Compound, Symmetry, Functional, Remark, Result
SrNpO2(SeO3)2, P-1, r2SCAN+U, -, energy above hull 16 meV/atom; density 5.14 g/cm³
Ti4Pd5Cu, P4/mmm, DFT-r2SCAN, -, mean Bader basin volume (Ti) 10.3 Å³; mean Bader basin volume (Pd) 19.7 Å³; mean Bader basin volume (Cu) 12.6 Å³
KNa5Bi2, P3m1, DFT-HSE06, -, computed least direct gap 0.27 eV; computed band gap with spin-orbit coupling 0.00 eV
Tl2CaO2, R-3m, DFT-HSE06, -, computed band gap 2.32 eV
Ti2CoB2, P4/mbm, DFT-r2SCAN, -, interband ε2 (0.5 eV) 50; interband ε2 (0.75 eV) 30; interband ε2 (1 eV) 23; interband ε2 (1.25 eV) 23; interband ε2 (1.5 eV) 21; interband ε2 (2 eV) 21
CrOF, Cmcm, r2SCAN + SOC, -, "orbital moments (spins along a, Cr) -0.025 μB; orbital moments (spins along b, Cr) -0.026 μB"
Cs2PdI2Cl2, Pmm2, r2SCAN+rVV10, -, nearest neighbours (Pd–Cl) 2.37 Å; nearest neighbours (Pd–I) 2.60 Å; nearest neighbours (Cs–Cl) 3.47 Å
Y3Mg4S8, C2/m, DFT-r2SCAN, -, elastic constant (C46) 0.4 GPa
C18H15NO5, Cc, r2SCAN+rVV10, -, "electrons per atom (filled shells, C 2p) 2.7; band centre from the valence band top (filled shells, C 2p) -5.46 eV; electrons per atom (filled shells, H 1s) 0.7; band centre from the valence band top (filled shells, H 1s) -5.93 eV; electrons per atom (filled shells, O 2p) 4.4; band centre from the valence band top (filled shells, O 2p) -5.19 eV"
Zr6NbPd5, Immm, DFT-r2SCAN, -, width of hyperbolic range 0.00 eV; mean interband ε2 from 800 to 2500 nm 50
ScPd2Cu, P4/mmm, DFT-r2SCAN, -, absorption of a small sphere in water (400 to 700 nm) 9.9 μm²/μm³; absorption of a small sphere in water (700 to 1350 nm) 2.7 μm²/μm³
Cu2TiSn, P4/mmm, DFT-r2SCAN, "metallic, and in good metals electrons carry most of the heat", bulk over shear modulus 2.14; longitudinal sound speed 5.03 km/s; transverse sound speed 2.70 km/s; mean sound speed 3.01 km/s; Debye temperature 361 K; minimum lattice thermal conductivity 0.94 W/(m K)
Y2PtZn, Amm2, DFT-r2SCAN, -, bulk modulus 84 GPa
TiNbVZn, P4mm, DFT-r2SCAN, -, magnetic moment 0.00 μB per atom
Zr2BBi, P6_3/mmc, DFT-r2SCAN, -, interband ε2 (0.5 eV) 28; interband ε2 (0.75 eV) 26; interband ε2 (1 eV) 25; interband ε2 (1.25 eV) 26; interband ε2 (1.5 eV) 29; interband ε2 (2 eV) 20
YAgAl2, Cmcm, DFT-r2SCAN, -, nearest neighbours (Al–Al) 2.66 Å; nearest neighbours (Ag–Al) 2.70 Å; nearest neighbours (Y–Ag) 3.01 Å
α-Mg3Bi2, P-3m1, r2SCAN+rVV10, -, elastic constant (C11) 72.2 GPa; elastic constant (C12) 36.2 GPa; elastic constant (C13) 21.0 GPa; elastic constant (C33) 80.0 GPa; elastic constant (C44) 16.0 GPa; elastic constant (C14) -5.3 GPa
CsAlP2S7, C2, r2SCAN+rVV10, -, electron density of states mass 4.6 m_e; effective density of conduction states at 300 K 2.5e+20 per cm³; distance to the next conduction band 0.21 eV; hole mass 3.0 m_e; hole density of states mass 4.2 m_e; effective density of valence states at 300 K 2.2e+20 per cm³
CaCuP2O7, P2_1/c, DFT-r2SCAN, -, mean Bader charge (Ca) 1.70 e; mean Bader charge (Cu) 1.29 e; mean Bader charge (P) 3.88 e; mean Bader charge (O) -1.53 e
La6ScIn, P4/mmm, DFT-r2SCAN, -, log moment slope with log volume 4.38; hydrostatic bulk modulus 31.3 GPa
Pd6PtAu5, Cmmm, DFT-r2SCAN, -, mean Bader basin volume (Pd) 14.9 Å³; mean Bader basin volume (Pt) 17.1 Å³; mean Bader basin volume (Au) 17.0 Å³
ordered Sr0.5Ca0.5ZnSn, P-3m1, DFT-r2SCAN, -, states at Fermi level with spin-orbit coupling 0.11 per eV per atom
MnRhSb6, C2/m, r2SCAN+rVV10, -, "sizes of spin moments (with spin-orbit coupling, Mn) 3.32 μB"
AlSbO3, R-3, r2SCAN+rVV10, -, electron effective mass 1.20 electron masses
CeIr3Si2, Imma, DFT-r2SCAN, -, density 13.1 g/cm³
Y3SeO7, C2221, DFT-r2SCAN, -, colour CIELAB (L*) 45; colour CIELAB (a*) -1; colour CIELAB (b*) -1; colour CIELAB (C*) 1
CsRbSiTe3, C2/m, DFT-r2SCAN, -, r2SCAN gap without the coupling 1.21 eV
TaCr2Si6, C222, DFT-r2SCAN, -, bulk modulus 189 GPa
KTlCl4, I41/a, r2SCAN + SOC, -, valence spin splitting 0.00 meV; valence spin splitting coefficient α 0.00 eV Å; conduction spin splitting 0.00 meV; conduction spin splitting coefficient α 0.00 eV Å
Sc3Mg2Cu3, Immm, DFT-r2SCAN, -, resistivity times mean free path along worst axis 14.1 ×10⁻¹⁶ Ω m²
NpPO4, P21/c, DFT-r2SCAN, -, distance to the next valence band of its spin 0.00 eV
Tl3Sc2PuTe6, C2/m, r2SCAN+rVV10, -, computed band gap 0.38 eV